Calculated properties

Formula	Symmetry	Method	Formation energy referenced to the Cm phases of Cd$_4$SeTe$_3$ and Hg$_4$SeTe$_3$ [meV/atom]
Hg$_2$Cd$_2$SeTe$_3$	Cm	PBE	2.992